Computed values

According to LDA, a (010)-oriented monoclinic AgGaSTe surface (Cc) (12.7 Å slab) (remark: doubtful: it includes the strain energy of another functional's geometry) has a surface energy σ of 0.4 J/m2.
According to r2SCAN+rVV10, a (001)-oriented orthorhombic CsO4I surface (Pnma) (14.4 Å slab) has a surface energy σ of 0.2 J/m2.
At the PBEsol level, a (100)-oriented tetragonal In2Ga3As4Sb surface (I-4m2) (6.3 Å slab) shows a surface energy σ of 0.6 J/m2.
At the HISS level, a (100)-oriented monoclinic AlB5N6 surface (C2) (7.9 Å slab) (remark: doubtful: it includes the strain energy of another functional's geometry) shows a surface energy σ of 2.4 J/m2.